Calculated properties

Crystal, Space group, Case, Functional, Remark, Result
NbS, P-6m2, -, optB88-vdW, without LO-TO splitting, highest Γ-point phonon frequency 355 1/cm
ilmenite-type ZnSnO3, -, biaxially strained by -1.5% in the (0001) plane, DFT-r2SCAN, -, V/N 11.2 A^3/atom
Ti4WNi3 intermetallic, P4/mmm, -, r2SCAN+rVV10, -, V/N 13.9 A^3/atom
CeCuSeTe, R-3m, -, DFT (LDA), -, average DOS within approximately ±0.2 eV of the Fermi level 2.868 states/eV per atom; DOS spin polarization near EF 90.43 %; largest single-site spin moment (m_max) 0.825 Bohr magnetons
Mg5SeS2Te2, Imm2, -, DFT-HSE06, doubtful: it includes the strain energy of another functional's geometry, ΔE_mix vs. Imm2 Mg5Se3Te2 and Imm2 Mg5S3Te2 1.174 meV per atom
magnesium indium telluride MgIn2Te4, P-42m, -, PBEsol+D3(BJ), -, effective mass of electrons 0.12 m₀
cobalt rhodium oxide CoRh3O8, R-3m, -, DFT-HSE06, -, net magnetic moment μ 0.33 μB per atom
CrMo4 intermetallic, R-3m, -, PET-OMat-S (machine-learned potential), without LO-TO splitting, highest Γ-point phonon frequency 234 1/cm
lead rhenium fluoride PbReF6, R-3, -, DFT-PBEsol, without LO-TO splitting, highest Γ-point phonon frequency 613 1/cm
Co2Ni2GePb, P4mm, -, DFT-PBEsol, -, average DOS within approximately ±0.2 eV of the Fermi level 1.121 states/eV per atom; DOS spin polarization near EF -59.69 %; largest single-site spin moment (m_max) 1.003 Bohr magnetons
La3Zn2, I4/mmm, -, DFT-r2SCAN, -, "C33 37.74 GPa; C44 24.95 GPa; polarization-averaged intraband plasma energy 3.262 eV; in-plane Drude plasma frequency 3.800 eV; unscreened plasma frequency along c 1.743 eV; bulk resistivity × MFP, directional mean 21.04 10⁻¹⁶ Ω m²"
Fe2CuAl3 intermetallic, P4/mmm, -, BEEF-vdW, -, average DOS within approximately ±0.4 eV of the Fermi level 0.881 states/eV per atom; largest single-site spin moment (m_max) 0.000 Bohr magnetons